Simulation summary

## ScIrGa2, (110) slab, thickness ≈ 8 Å, indices referred to the ordered cell, Y substituted for the outermost Sc
HSE06 results
theoretical energy band gap: 0.0 eV

## Hf6CN (space group P312, No. 149)
RPA@r²SCAN results
enthalpy of mixing ΔH_mix from the P6322 end members Hf3N and Hf3C: -0.059 meV atom⁻¹

## Ti3Sn (space group Pm-3m, No. 221), Mg_Ti defect, 1 out of 24
PET-OMat-S (machine-learned potential) results
energy of substitution: 0.5 eV

## In4PAs2Sb (space group I-42m, No. 121)
PBEsol results
Voigt–Reuss–Hill shear modulus: 25.82 GPa
isotropic Young's modulus in the Voigt–Reuss–Hill (VRH) scheme: 66.88 GPa
C11: 77.25 GPa
C12: 42.82 GPa
C13: 43.19 GPa
C33: 76.13 GPa

## Zr5Al3 (space group I4/mcm, No. 140), (101) facet, t_film = 12.0 Å
PBEsol results
electronic DOS in a window of about ±0.2 eV centered on the Fermi energy: 1.236 states/eV per atom

## Sb2STe2, neutral V_S defect (6-fold site) in a sheet, 40 atoms per supercell
HISS+SOC results
remark: doubtful: the cells may differ in a second way, such as a distortion that only some of them made, so their differences needn't come from the stated change
E_vac − E_VBM: 5.9 eV

## La3Cu4Zn7 (space group C2/m, No. 12), neutral V_La defect (site 1 of 2), relative to the pure elements, supercell of 28 atoms
MACE-MPA-0 (machine-learned potential) results
E_form: 2.4 eV

## AuAgS4 (space group P2/c)
DD-r²SCANH results
theoretical widest band gap in the vicinity of the Fermi level: 0.927 eV
theoretical energy gap between occupied and unoccupied states: 0.927 eV

## SrPd4In6 (space group I-42m, No. 121)
mBEEF results
electronic DOS in a window of about ±0.4 eV centered on the Fermi energy: 0.425 states/eV per atom

## Au (space group Fm-3m, No. 225)
HSEsol results
electronic DOS in a window of about ±0.4 eV centered on the Fermi energy: 0.232 states/eV per atom

## Mg4Sc5Rh (space group P4/mmm, No. 123)
r²SCAN+rVV10 results
formation energy per atom: -0.2 eV atom⁻¹

## SnSi11 (space group P31m, No. 157), neutral Cu_i defect, supercell of 36 atoms, under tin-rich conditions
LDA results
remark: doubtful: it includes the strain energy of another functional's geometry
E_form: 1.1 eV

## SiO2 (space group C2/c), V substituting for Si (site 1 of 2), 8.33% V
HSE06 results
cell parameter a: 14.12 Å
unit-cell edge length b: 5.007 Å
c: 9.000 Å
⟨d_NN⟩ (dopant site, 4-fold coordination): 1.761 Å
change in cell volume per atom: 1.656 %

## D022 VAl3, As_V defect, 1 out of 9
PBEsol results
electronic DOS in a window of about ±0.4 eV centered on the Fermi energy: 0.375 states/eV per atom

## TaCo2In (space group Fm-3m, No. 225), (110) facet, t_film = 6.4 Å
r2SCAN results
average nearest-neighbor distance: 2.599 Å
vertical distance between the film's topmost and bottommost nuclei: 4.860 Å
minimum atomic pair distance r_min: 2.555 Å

## SnSi3 (space group P1, No. 1), neutral V_Si defect (site 4 of 6), 32 atoms per supercell
PBEsol results
theoretical energy gap between occupied and unoccupied states: 0.000 eV

## YNi3 (space group C2/m, No. 12), Ta_Y defect (16-fold site), 1 out of 9
PBEsol results
electronic DOS in a window of about ±0.4 eV centered on the Fermi energy: 1.030 states/eV per atom
largest atomic spin magnetic moment: 0.000 μB

## Mn2Fe3Ni7 (space group F222, No. 22), Pt_Ni defect (site 3 of 5), Pt doping level: 14.3%
r2SCAN results
cell parameter a: 5.057 Å
unit-cell edge length b: 7.422 Å
c: 15.26 Å
⟨d_NN⟩ (dopant site, 12-fold coordination): 2.590 Å
change in cell volume per atom: 4.379 %

## ZrCo2Ni4 (space group I4/mmm, No. 139), (101) facet, t_film = 7.3 Å
HISS results
theoretical energy band gap: 0.0 eV

## Hf2S (space group P63/mmc, No. 194), Nb_Hf defect, 1 out of 16
rMS-RPBEl results
remark: doubtful: it includes the strain energy of another functional's geometry
energy of substitution: 1.0 eV

## RhPd3Te6 (space group R3, No. 146), Se_Te defect (site 2 of 2), 1 out of 18
r2SCAN results
remark: doubtful: it relaxed to a cell whose proportions differ from the given one's by over 8%
energy of substitution: 0.1 eV

## NiAg2Cu4 (space group I4mm, No. 107), neutral Cu_Ni defect, 35 atoms per supercell
HSE06 results
electronic DOS in a window of about ±0.4 eV centered on the Fermi energy: 0.243 states/eV per atom

## PdNb2Se6 (space group C2/m, No. 12)
r²SCAN+D3(BJ) results
formation energy per atom: -0.8 eV atom⁻¹

## MgCo3Al2, (110) film, about 8 Å thick
r2SCAN results
remark: doubtful: the cells may be in different spin or electronic states, so their differences needn't come from the stated change
electronic DOS in a window of about ±0.2 eV centered on the Fermi energy: 0.438 states/eV per atom
electron spin polarization in an energy window around E_F: -16.45 %
largest atomic spin magnetic moment: 1.539 μB